Relaxed structures from a DFT study of interstitial H near the interface of orthorhombic Hf0.5Zr0.5O2(100) on amorphous SiO2

They can include metastable forms and reference structures, such as a clean host or a free molecule. Learned potentials proposed many of the starting structures, and made any amorphous part.

A periodic cell (HHf25O174Si37Zr25, charge -1), relaxed in r2SCAN:
262
Lattice="11.3069 0 0 0.0483 11.343 0 0 0 25.8547" pbc="T T T"
O 9.664 7.967 0.002
O 11.188 10.237 0.014
O 6.725 1.035 0.146
O 2.855 6.001 0.133
O 4.922 7.638 0.223
O 7.244 8.824 0.249
O 9.3 1.857 0.281
O 0.331 6.763 0.3
O 4.86 4.095 0.376
O 2.434 10.914 0.397
Zr 9.103 4.094 0.937
Zr 2.398 1.815 0.97
Hf 1.082 4.966 0.969
Hf 3.539 9.302 1.11
Zr 11.28 8.58 1.186
Hf 5.885 2.753 1.339
Zr 4.619 5.817 1.282
Zr 6.823 10.672 1.286
Hf 10.455 0.576 1.429
Hf 8.207 7.369 1.39
O 8.79 10.707 1.723
O 4.234 1.565 1.777
O 10.91 3.657 1.811
O 6.575 6.162 1.83
O 1.843 8.415 1.883
O 7.668 3.283 2.397
O 5.306 10.046 2.417
O 0.926 1.044 2.454
O 2.005 3.365 2.451
O 9.895 7.889 2.547
O 3.16 5.54 2.626
O 8.877 5.575 2.561
O 6.463 0.988 2.725
O 4.141 7.87 2.656
O 11.022 10.2 2.679
O 0.676 6.09 2.91
O 7.466 8.641 2.946
O 5.261 4.003 2.973
O 3.001 10.673 3.018
O 9.773 1.588 3.083
Zr 4.593 0.475 3.634
Zr 0.242 2.81 3.621
Zr 7.041 5.075 3.634
Zr 2.405 7.292 3.627
Zr 9.256 9.652 3.722
Hf 7.935 1.774 4
Hf 3.406 4.039 4.007
Hf 10.286 6.259 4.007
Hf 5.634 8.55 3.965
Hf 1.245 10.837 3.987
O 5.799 6.489 4.439
O 3.483 1.947 4.453
O 10.316 4.199 4.484
O 1.226 8.753 4.49
O 8.07 11.059 4.502
O 0.492 1.235 5.024
O 7.268 3.504 5.011
O 9.55 8.042 5.039
O 5.04 10.295 5.04
O 2.735 5.768 5.103
O 1.663 3.51 5.228
O 8.454 5.771 5.196
O 6.152 1.242 5.306
O 3.919 8.043 5.255
O 10.699 10.328 5.262
O 6.951 8.77 5.635
O 9.161 1.963 5.708
O 4.662 4.206 5.687
O 0.181 6.479 5.691
O 2.465 11.038 5.71
Zr 2.292 1.761 6.308
Zr 9.082 4.021 6.287
Zr 4.551 6.301 6.278
Zr 0.048 8.583 6.286
Zr 6.838 10.844 6.286
Hf 10.354 0.582 6.608
Hf 5.818 2.821 6.645
Hf 8.104 7.372 6.573
Hf 3.633 9.644 6.629
Hf 1.345 5.089 6.656
O 10.932 3.948 7.131
O 6.403 6.182 7.068
O 1.907 8.533 7.127
O 4.113 1.674 7.209
O 8.661 10.786 7.157
O 0.827 1.052 7.593
O 7.585 3.372 7.63
O 9.873 7.881 7.616
O 3.126 5.614 7.687
O 5.395 10.185 7.681
O 8.74 5.634 7.837
O 4.264 7.926 7.846
O 10.998 10.163 7.837
O 6.509 1.093 7.949
O 1.959 3.351 7.948
O 7.483 8.512 8.233
O 9.757 1.736 8.316
O 0.738 6.243 8.322
O 5.196 3.921 8.373
O 3.06 10.753 8.405
Zr 6.911 5.156 8.89
Zr 2.492 7.401 8.887
Zr 9.152 9.675 8.905
Zr 4.774 0.576 9.025
Zr 0.111 2.862 8.969
Hf 1.193 10.783 9.146
Hf 10.201 6.332 9.172
Hf 7.942 1.855 9.313
Hf 5.688 8.663 9.27
Hf 3.404 4.014 9.354
O 5.719 6.593 9.694
O 1.201 8.73 9.667
O 10.316 4.349 9.768
O 3.565 1.954 10.036
O 8.367 11.247 9.957
O 0.599 1.176 10.111
O 7.293 3.611 10.222
O 9.601 8.074 10.212
O 2.701 5.796 10.256
O 5.15 10.375 10.334
O 8.363 5.908 10.444
O 10.711 10.32 10.379
O 3.858 8.158 10.527
O 6.207 1.33 10.592
O 1.597 3.515 10.637
O 7.179 8.936 10.719
O 9.31 2.191 10.947
O 4.697 4.349 10.999
O 11.299 6.525 11.011
O 2.236 10.839 11.117
Zr 0.087 8.625 11.448
Zr 2.142 1.549 11.517
Zr 4.456 6.39 11.463
Hf 9.99 0.419 11.627
Zr 8.909 4.19 11.588
Hf 1.22 5.256 11.848
Hf 8.228 7.506 11.765
Zr 6.726 10.735 11.865
Hf 5.873 2.897 11.99
O 6.344 6.599 12.256
O 1.768 8.217 12.321
Hf 3.275 9.507 12.333
O 10.835 4.019 12.481
O 8.437 11.271 12.602
O 0.233 1.495 12.65
O 7.552 3.389 12.747
O 2.992 5.857 12.83
O 9.811 8.118 12.904
O 3.367 1.024 13.031
O 10.874 10.285 12.971
O 6.004 1.193 13.142
O 8.553 5.787 13.116
O 4.509 7.886 13.18
O 7.119 8.825 13.167
O 5.018 10.391 13.189
O 1.878 3.321 13.259
Si 0.26 2.921 13.394
O 4.536 3.43 13.529
Si 6.069 7.663 13.529
Si 4.696 0.534 13.827
O 0.783 5.863 13.776
Si 10.257 9.221 14.038
O 2.567 9.906 14.176
Si 3.18 3.558 14.346
Si 2.257 6.166 14.321
Si 7.774 5.617 14.558
H 7.043 4.38 14.775
O 6.646 6.83 14.797
O 11.054 2.85 14.877
O 0.22 8.684 14.863
O 2.923 4.941 15.148
O 2.48 7.481 15.217
Si 1.786 8.953 15.196
O 9.114 9.458 15.17
O 4.72 0.719 15.456
O 2.885 2.451 15.5
O 8.913 5.71 15.693
O 0.525 0.485 15.953
Si 11.15 1.922 16.184
Si 4.12 1.924 16.391
O 9.609 1.673 16.606
O 5.126 3.209 16.569
O 1.701 9.605 16.705
Si 9.244 9.147 16.771
Si 9.626 6.085 17.067
O 9.832 7.677 17.093
Si 0.591 10.7 17.134
O 0.631 2.775 17.303
O 7.591 3.164 17.349
O 10.962 5.196 17.273
O 10.379 10.145 17.354
O 7.771 9.31 17.488
Si 6.117 3.64 17.775
O 3.689 1.504 17.905
Si 8.789 2.238 17.869
Si 11.185 3.881 18.205
O 6.2 5.216 18.189
O 8.771 5.642 18.351
O 0.885 0.129 18.523
O 8.159 0.988 18.663
O 9.829 3.137 18.741
Si 7.066 9.012 18.943
O 5.623 2.805 19.074
Si 7.39 5.889 19.105
O 5.448 9.122 19.212
O 7.322 7.474 19.322
Si 4.295 1.925 19.365
O 0.79 4.266 19.454
O 1.312 6.895 19.7
O 0.595 9.398 19.941
Si 8.489 0.133 19.988
O 7.768 10.056 19.967
Si 0.357 10.985 19.956
O 4.736 0.589 20.14
O 10.106 11.255 20.122
O 3.335 2.726 20.416
Si 1.22 5.449 20.43
O 7.478 5.163 20.535
Si 1.533 8.261 20.55
O 3.079 8.747 20.462
Si 4.686 8.828 20.636
O 2.684 5.168 21.021
O 1.035 0.408 21.158
O 8.041 1.019 21.237
O 5.118 4.379 21.275
O 5.213 7.473 21.36
Si 3.601 3.942 21.49
Si 4.716 0.209 21.719
O 0.187 5.55 21.674
O 5.069 9.977 21.715
Si 6.604 4.666 21.79
O 0.967 8.012 22.056
O 3.3 0.48 22.385
Si 7.28 1.711 22.444
O 7.262 3.314 22.354
O 5.791 1.095 22.536
Si 1.722 0.66 22.581
Si 0.416 6.677 22.823
O 6.488 5.815 22.923
Si 5.449 7.062 22.915
O 3.389 3.676 23.077
O 1.399 2.139 23.157
O 4.061 6.719 23.642
O 10.363 6.777 23.677
O 1.272 10.912 23.678
O 8.118 1.372 23.787
O 1.596 6.287 23.83
O 6.139 8.277 23.751
Si 2.507 2.843 24.159
Si 2.806 6.977 24.671
O 3.299 1.711 24.975
O 2.639 8.499 25.179
Si 7.925 1.875 25.287
Si 10.174 6.425 25.267
Si 5.851 8.684 25.271
Si 1.143 11.077 25.266
O 1.862 3.571 25.507
O 10.678 4.782 25.514
O 7.426 3.379 25.62
O 5.184 10.106 25.665
O 0.577 1.202 25.775
O 8.625 5.873 25.799

A periodic cell (HHf25O174Si37Zr25, charge -1), relaxed in r2SCAN:
262
Lattice="11.3069 0 0 0.0483 11.343 0 0 0 25.8547" pbc="T T T"
O 9.688 7.982 0.004
O 11.196 10.251 0.014
O 6.726 1.061 0.14
O 2.884 6 0.149
O 4.959 7.631 0.217
O 7.27 8.832 0.241
O 9.304 1.879 0.281
O 0.353 6.776 0.303
O 4.874 4.11 0.386
O 2.447 10.91 0.372
Zr 9.113 4.118 0.945
Zr 2.411 1.832 0.955
Hf 1.101 4.97 0.952
Hf 3.563 9.297 1.068
Zr 11.295 8.597 1.191
Hf 5.902 2.773 1.35
Zr 4.643 5.829 1.3
Zr 6.831 10.688 1.266
Hf 10.462 0.598 1.428
Hf 8.227 7.391 1.397
O 8.796 10.728 1.718
O 4.246 1.588 1.768
O 10.917 3.674 1.811
O 6.597 6.183 1.849
O 1.869 8.428 1.858
O 0.934 1.076 2.448
O 7.681 3.312 2.42
O 2.018 3.398 2.426
O 5.317 10.072 2.397
O 3.182 5.569 2.645
O 8.892 5.599 2.571
O 4.166 7.891 2.64
O 9.907 7.917 2.553
O 6.479 1.01 2.714
O 11.033 10.227 2.669
O 0.686 6.111 2.915
O 5.277 4.029 2.986
O 7.478 8.663 2.953
O 3.01 10.701 3.011
O 9.778 1.606 3.09
Zr 4.599 0.504 3.621
Zr 0.248 2.841 3.617
Zr 2.422 7.321 3.619
Zr 7.059 5.107 3.651
Zr 9.267 9.687 3.722
Hf 7.935 1.807 4.007
Hf 3.415 4.066 4.015
Hf 10.299 6.29 4.014
Hf 5.646 8.58 3.962
Hf 1.256 10.87 3.976
O 3.471 1.973 4.431
O 10.311 4.225 4.496
O 5.819 6.517 4.463
O 1.22 8.779 4.466
O 8.07 11.091 4.501
O 0.494 1.269 5.02
O 9.553 8.081 5.046
O 5.057 10.327 5.033
O 7.277 3.547 5.057
O 2.739 5.8 5.11
O 1.664 3.542 5.216
O 8.458 5.815 5.22
O 3.922 8.07 5.225
O 10.705 10.37 5.25
O 6.142 1.297 5.275
O 9.141 1.998 5.732
O 4.665 4.233 5.701
O 0.178 6.511 5.695
O 6.94 8.792 5.666
O 2.473 11.063 5.694
Zr 2.292 1.786 6.288
Zr 9.088 4.066 6.306
Zr 4.556 6.338 6.279
Zr 0.058 8.622 6.266
Zr 6.84 10.901 6.282
Hf 10.343 0.619 6.614
Hf 8.095 7.417 6.604
Hf 3.653 9.662 6.615
Hf 5.842 2.865 6.66
Hf 1.347 5.118 6.656
O 10.928 3.963 7.133
O 6.402 6.209 7.138
O 1.93 8.527 7.084
O 8.672 10.788 7.137
O 4.13 1.723 7.17
O 0.817 1.106 7.588
O 9.878 7.936 7.62
O 7.6 3.436 7.74
O 3.126 5.636 7.684
O 5.412 10.215 7.688
O 4.314 7.931 7.811
O 11.024 10.204 7.809
O 6.544 1.139 7.865
O 1.952 3.377 7.92
O 8.759 5.678 7.852
O 0.717 6.246 8.317
O 7.495 8.526 8.325
O 3.046 10.765 8.335
O 9.735 1.758 8.356
O 5.215 3.953 8.43
Zr 2.489 7.425 8.845
Zr 0.128 2.871 8.948
Zr 6.935 5.21 8.937
Zr 9.208 9.716 8.891
Zr 4.76 0.608 8.957
Hf 1.212 10.822 9.142
Hf 10.196 6.431 9.182
Hf 5.675 8.686 9.33
Hf 7.882 1.937 9.352
Hf 3.387 3.989 9.353
O 1.162 8.754 9.601
O 10.28 4.376 9.791
O 3.45 1.917 9.894
O 5.777 6.619 9.867
O 8.36 11.297 9.943
O 0.545 1.203 10.095
O 9.609 8.155 10.218
O 2.66 5.8 10.257
O 3.789 8.181 10.347
O 5.035 10.391 10.329
O 6.178 1.304 10.394
O 8.359 6.002 10.428
O 10.717 10.361 10.356
O 7.227 3.716 10.485
O 1.553 3.524 10.63
O 7.065 9.015 10.925
O 9.186 2.228 11.046
O 11.302 6.558 11.009
O 4.515 4.21 11.077
O 2.261 10.87 11.065
Zr 4.348 6.411 11.44
Zr 0.165 8.676 11.435
Zr 2.152 1.543 11.484
Zr 9.021 4.277 11.479
Hf 9.978 0.431 11.614
Zr 6.724 11.041 11.626
Hf 1.201 5.269 11.86
Hf 8.247 7.593 11.879
O 1.872 8.286 12.236
Hf 3.497 9.494 12.227
Hf 5.843 3.55 12.454
O 10.837 4.012 12.51
O 0.245 1.508 12.599
O 8.435 11.186 12.581
O 5.878 5.718 12.688
O 4.7 7.904 12.742
O 2.942 5.841 12.903
O 8.832 5.851 12.926
O 9.861 8.268 12.882
O 10.967 10.402 12.923
O 3.419 1.149 12.981
O 6.01 1.557 12.995
O 5.211 10.59 13.079
O 1.833 3.35 13.321
Si 0.239 2.887 13.406
O 7.753 3.755 13.36
O 7.135 7.972 13.444
Si 4.8 0.718 13.713
O 0.685 5.98 13.738
O 4.443 3.572 13.846
Si 5.968 6.941 13.919
Si 10.336 9.37 14.002
O 2.777 9.912 14.084
Si 8.16 5.116 14.233
Si 2.149 6.198 14.34
Si 2.998 3.597 14.518
O 0.324 8.837 14.79
O 11.012 2.723 14.874
O 6.925 5.886 14.892
H 4.994 7.195 14.982
Si 1.913 9.033 15.101
O 9.191 9.631 15.121
O 2.5 7.523 15.159
O 2.628 4.961 15.284
O 4.795 0.85 15.351
O 9.233 4.962 15.437
O 2.771 2.403 15.586
O 0.372 0.361 15.963
Si 11.052 1.82 16.203
Si 4.093 1.912 16.377
O 9.647 7.418 16.485
O 9.507 1.61 16.625
O 5 3.26 16.589
Si 9.269 8.991 16.625
O 1.85 9.647 16.626
Si 9.598 5.83 16.759
Si 0.607 10.555 17.111
O 0.532 2.675 17.327
O 7.488 3.133 17.293
O 10.977 5.175 17.309
O 7.845 9.169 17.431
O 10.502 9.76 17.367
Si 6.035 3.645 17.763
O 3.723 1.407 17.882
Si 8.69 2.237 17.863
O 8.608 5.593 18
Si 11.137 3.834 18.209
O 6.087 5.21 18.198
O 0.894 0.009 18.487
O 8.073 1.014 18.709
O 9.728 3.167 18.711
Si 7.125 8.929 18.892
Si 7.381 5.84 18.983
O 5.609 2.768 19.058
O 5.505 9.036 19.173
Si 4.305 1.859 19.344
O 7.406 7.407 19.321
O 0.74 4.201 19.471
O 1.301 6.847 19.697
O 7.808 9.999 19.895
Si 0.363 10.937 19.937
Si 8.487 0.092 19.964
O 0.595 9.352 20.009
O 10.112 11.248 20.015
O 4.759 0.532 20.123
O 3.35 2.665 20.401
O 7.535 5.069 20.398
Si 1.209 5.395 20.421
O 3.112 8.692 20.394
Si 1.569 8.209 20.546
Si 4.721 8.772 20.593
O 2.684 5.107 20.98
O 1.018 0.4 21.132
O 5.133 4.371 21.209
O 8.073 0.876 21.29
O 5.228 7.426 21.341
Si 3.628 3.902 21.449
Si 4.726 0.153 21.701
Si 6.646 4.623 21.672
O 0.208 5.512 21.691
O 5.089 9.923 21.679
O 1.068 7.952 22.072
O 7.274 3.254 22.235
O 3.299 0.413 22.354
Si 7.285 1.659 22.423
O 5.794 1.046 22.524
Si 1.726 0.641 22.551
O 6.563 5.773 22.817
Si 0.471 6.636 22.834
Si 5.501 7.003 22.886
O 3.435 3.645 23.043
O 1.431 2.128 23.125
O 4.127 6.645 23.646
O 10.417 6.786 23.683
O 6.187 8.214 23.739
O 1.259 10.916 23.666
O 8.114 1.401 23.789
O 1.645 6.227 23.844
Si 2.533 2.837 24.131
Si 2.863 6.94 24.658
O 3.313 1.708 24.963
O 2.701 8.473 25.139
Si 5.886 8.665 25.248
Si 7.927 1.903 25.287
Si 10.199 6.441 25.27
Si 1.147 11.09 25.255
O 1.882 3.578 25.474
O 10.692 4.795 25.516
O 7.435 3.405 25.634
O 5.213 10.092 25.624
O 0.589 1.215 25.768
O 8.645 5.894 25.805

A periodic cell (HHf25O174Si37Zr25, charge -1), relaxed in r2SCAN:
262
Lattice="11.3069 0 0 0.0483 11.343 0 0 0 25.8547" pbc="T T T"
O 9.686 7.97 0.011
O 11.191 10.244 0.034
O 6.736 1.038 0.159
O 2.88 5.986 0.153
O 4.947 7.625 0.228
O 7.265 8.819 0.248
O 9.31 1.861 0.286
O 0.352 6.765 0.312
O 4.873 4.09 0.398
O 2.447 10.901 0.379
Zr 2.416 1.82 0.966
Zr 9.117 4.103 0.953
Hf 1.098 4.962 0.972
Hf 3.556 9.285 1.084
Zr 11.294 8.583 1.202
Zr 4.643 5.814 1.302
Zr 6.835 10.668 1.289
Hf 10.464 0.587 1.446
Hf 5.905 2.754 1.363
Hf 8.227 7.374 1.4
O 8.8 10.716 1.738
O 4.25 1.565 1.777
O 10.922 3.659 1.824
O 6.6 6.161 1.844
O 1.864 8.418 1.878
O 7.688 3.292 2.428
O 2.026 3.38 2.442
O 5.316 10.057 2.416
O 0.94 1.058 2.464
O 8.903 5.582 2.568
O 9.908 7.9 2.56
O 6.481 0.993 2.743
O 3.19 5.556 2.652
O 4.16 7.886 2.659
O 11.034 10.211 2.693
O 0.698 6.099 2.923
O 5.282 4.005 2.994
O 7.479 8.655 2.953
O 3.01 10.689 3.029
O 9.784 1.592 3.107
Zr 4.599 0.482 3.636
Zr 0.262 2.82 3.632
Zr 2.425 7.31 3.636
Zr 7.066 5.085 3.652
Zr 9.27 9.67 3.738
Hf 7.946 1.786 4.029
Hf 3.425 4.051 4.021
Hf 10.309 6.276 4.02
Hf 5.649 8.566 3.976
Hf 1.256 10.854 4.001
O 5.817 6.502 4.444
O 3.485 1.955 4.45
O 10.331 4.208 4.504
O 1.236 8.768 4.495
O 8.087 11.073 4.531
O 0.502 1.253 5.042
O 9.575 8.063 5.048
O 7.289 3.526 5.059
O 2.756 5.787 5.117
O 5.056 10.314 5.056
O 1.678 3.529 5.224
O 8.474 5.793 5.189
O 6.171 1.267 5.324
O 3.944 8.055 5.263
O 10.708 10.355 5.286
O 4.674 4.212 5.709
O 0.191 6.496 5.709
O 6.965 8.789 5.657
O 2.471 11.046 5.724
O 9.157 1.972 5.754
Zr 2.304 1.771 6.303
Zr 9.108 4.047 6.303
Zr 4.579 6.314 6.288
Zr 0.075 8.616 6.31
Zr 6.84 10.872 6.304
Hf 8.133 7.393 6.573
Hf 3.65 9.653 6.649
Hf 10.345 0.591 6.657
Hf 5.845 2.844 6.681
Hf 1.371 5.114 6.657
O 10.954 3.968 7.148
O 6.441 6.166 7.056
O 1.941 8.522 7.13
O 4.138 1.683 7.187
O 8.652 10.775 7.206
O 0.823 1.089 7.611
O 9.889 7.923 7.624
O 7.616 3.419 7.727
O 3.161 5.619 7.695
O 5.432 10.187 7.718
O 8.808 5.656 7.799
O 1.968 3.357 7.914
O 4.304 7.948 7.864
O 11.008 10.189 7.857
O 6.532 1.135 7.98
O 0.79 6.244 8.337
O 7.487 8.427 8.289
O 9.745 1.785 8.387
O 5.232 3.905 8.416
O 3.069 10.761 8.388
Zr 6.965 5.214 8.888
Zr 2.558 7.398 8.932
Zr 4.767 0.594 9.022
Zr 0.147 2.87 8.959
Zr 9.089 9.71 8.979
Hf 10.248 6.405 9.145
Hf 1.202 10.805 9.15
Hf 3.401 3.998 9.313
Hf 5.692 8.651 9.333
Hf 7.898 1.975 9.395
O 5.638 6.501 9.638
O 1.257 8.752 9.649
O 10.305 4.372 9.798
O 3.451 1.895 9.917
O 8.353 0.054 9.991
O 0.559 1.189 10.122
O 9.722 8.13 10.19
O 2.749 5.785 10.277
O 8.426 6.027 10.344
O 10.71 10.349 10.382
O 5.141 10.395 10.35
O 7.259 3.764 10.461
O 6.183 1.423 10.618
O 1.568 3.526 10.63
O 3.936 8.146 10.562
O 7.343 9.169 10.671
O 4.527 4.132 11.024
O 0.049 6.551 11.007
O 9.193 2.29 11.111
O 2.245 10.83 11.121
Zr 2.16 1.541 11.508
Zr 9.032 4.344 11.483
Zr 4.543 6.213 11.52
Zr 0.204 8.687 11.457
Hf 10.023 0.471 11.618
Hf 8.343 7.691 11.739
Zr 6.782 11.023 11.746
Hf 1.251 5.272 11.865
O 6.479 6.859 11.95
Hf 5.843 3.236 12.295
O 1.876 8.251 12.316
Hf 3.436 9.491 12.277
O 10.842 4.05 12.528
O 0.26 1.537 12.612
O 8.499 11.277 12.624
H 5.5 5.074 12.778
O 3.005 5.837 12.875
O 8.816 5.949 12.918
O 9.942 8.264 12.89
O 11.002 10.421 12.95
O 3.446 1.046 12.96
O 5.174 10.489 13.11
O 6.089 1.369 13.187
O 4.625 7.84 13.207
O 1.849 3.332 13.323
O 7.533 3.929 13.306
O 7.308 8.693 13.329
Si 0.24 2.918 13.419
Si 6.191 7.561 13.442
Si 4.777 0.605 13.791
O 4.452 3.323 13.766
O 0.779 5.925 13.774
Si 10.371 9.376 14.018
Si 7.878 5.34 14.107
O 2.75 9.908 14.148
Si 2.252 6.176 14.343
Si 3.058 3.53 14.489
O 6.659 6.372 14.492
O 0.331 8.81 14.834
O 10.987 2.725 14.877
O 9.23 9.659 15.141
O 2.805 4.933 15.239
O 2.534 7.494 15.209
Si 1.914 8.996 15.16
O 4.701 0.731 15.426
O 8.719 5.12 15.467
O 2.744 2.38 15.594
O 0.362 0.338 15.977
Si 11.035 1.799 16.196
Si 4.04 1.859 16.407
O 9.571 7.427 16.501
O 9.487 1.588 16.613
O 4.984 3.191 16.589
Si 9.25 9.013 16.639
Si 9.426 5.84 16.736
O 1.835 9.618 16.684
O 10.805 5.056 17.074
Si 0.591 10.543 17.14
O 0.506 2.656 17.326
O 7.461 3.099 17.307
O 7.816 9.197 17.439
O 10.486 9.749 17.409
Si 6.006 3.605 17.767
O 3.666 1.394 17.923
Si 8.666 2.198 17.857
Si 11.058 3.84 18.128
O 8.613 5.606 18.099
O 6.073 5.183 18.164
O 0.865 0.015 18.508
O 8.048 0.973 18.697
O 9.695 3.137 18.703
Si 7.093 8.945 18.899
Si 7.325 5.834 19.006
O 5.562 2.766 19.078
O 5.476 9.088 19.191
O 0.65 4.337 19.349
O 7.314 7.407 19.302
Si 4.261 1.853 19.374
O 1.292 6.91 19.694
O 7.811 9.976 19.919
Si 8.456 0.087 19.98
Si 0.333 10.967 19.965
O 0.558 9.385 20.066
O 10.085 11.286 20.056
O 4.739 0.541 20.162
O 3.299 2.655 20.424
O 7.465 5.075 20.42
Si 1.162 5.443 20.376
O 3.092 8.744 20.421
Si 1.554 8.249 20.575
Si 4.702 8.804 20.613
O 2.625 5.093 20.932
O 0.996 0.437 21.148
O 5.075 4.378 21.223
O 8 0.887 21.282
O 5.202 7.445 21.346
Si 3.567 3.909 21.452
Si 4.703 0.162 21.74
Si 6.585 4.623 21.697
O 0.177 5.538 21.662
O 5.083 9.936 21.715
O 1.068 7.955 22.099
O 7.224 3.259 22.259
O 3.27 0.41 22.38
Si 7.249 1.665 22.444
Si 1.698 0.647 22.574
O 5.758 1.056 22.575
O 6.516 5.776 22.835
Si 0.457 6.631 22.835
Si 5.47 7.018 22.893
O 3.375 3.673 23.048
O 1.401 2.129 23.155
O 4.094 6.663 23.644
O 10.406 6.77 23.688
O 6.167 8.219 23.748
O 1.233 10.912 23.678
O 8.106 1.401 23.792
O 1.625 6.206 23.847
Si 2.51 2.841 24.148
Si 2.835 6.933 24.668
O 3.309 1.714 24.966
O 2.671 8.463 25.159
Si 7.93 1.885 25.299
Si 10.197 6.428 25.278
Si 5.877 8.661 25.261
Si 1.141 11.081 25.27
O 1.872 3.57 25.499
O 10.693 4.783 25.528
O 7.435 3.387 25.647
O 5.205 10.085 25.646
O 0.59 1.206 25.787
O 8.644 5.879 25.807
